According to r2SCAN+rVV10, YSbF₈ (P1̄) has a calculated smallest valence-to-conduction band separation at the same k-point of 3.37 eV. At the r2SCAN+rVV10, against HSE06's band edges level, a Hᵢ center in CdLaKTe₃ (R3m) shows a donor level below the CBM of 1.25 eV, an acceptor energy level E_A measured from the top of the valence band of 0.86 eV and a deepest defect transition level, from the nearer of the VBM and CBM of 0.86 eV.